[DFT-PBE] tetragonal Na₂BrF (P4/mmm): lattice parameter a = 3.935 Å, c-axis length = 5.490 Å
[DFT-PBEsol] rhombohedral trinickel silicide (Ni₃Si) (R3̄m), under +1.2% of biaxial strain in the (111) plane (remark: doubtful): mean density of states in a window of roughly ±0.4 eV centred on E_F = 0.517 states/eV per atom
[DFT-PBEsol] rhombohedral HgZn₄Se₃Te₂ (R3m), (112̄0) surface plane, 8.3 Å film: conduction band minimum below the vacuum level = 3.93 eV
[DFT-PBEsol] HfZr, (11-20) film, about 10 Å thick, with Ga for the outermost Hf: mean density of states in a window of roughly ±0.2 eV centred on E_F = 1.273 states/eV per atom